Simulation summary

Formula & Space group & Theory & Remark & Result \\
\hline
orthorhombic NbMo$_2$Si$_6$ (niobium molybdenum silicide) & C222 & r2SCAN meta-GGA & - & volume 13.7 Å³/atom \\
orthorhombic NbV$_2$CN$_2$ & Amm2 & r2SCAN meta-GGA & - & electron-phonon coupling constant λ 0.440; electrons' mean free path at 300 K 3.183 nm \\
monoclinic Ag$_2$HfBr$_5$Cl & Cm & rVV10 & - & formation energy -1.20 eV/atom \\
hexagonal Sc$_3$NiGa$_3$Si$_2$ (scandium nickel gallium silicide) & P$\bar{6}$2m & GGA-PBEsol & - & density of states within about 0.2 eV of the Fermi level 0.453 states/eV per atom; shear modulus (Hill average) 68.69 GPa; Young's modulus (Hill average) 171.0 GPa; elastic constant C11 178.6 GPa; elastic constant C12 81.07 GPa; elastic constant C13 71.03 GPa \\
trigonal BTe & P$\bar{3}$m1 & GW (G0W0@HSE06) & - & computed band gap 2.60 eV \\
monoclinic Ta-Nb-Mo-W compound Ta$_2$Nb$_4$MoW$_5$ & Cm & HSE06 hybrid DFT & - & formation energy -0.05 eV/atom \\
K4ICl7 & P1 & PBEsol+D3 & doubtful: it includes the strain energy of another functional's geometry & energy of mixing from KCl2 and KI2 in the C2/m structure 47.54 meV/atom \\
tetragonal K$_2$NaSbO$_4$ & I$\bar{4}$ & DFT-LDA & doubtful: it relaxed to a cell whose proportions differ from the given one's by over 8% & volume 16.9 Å³/atom \\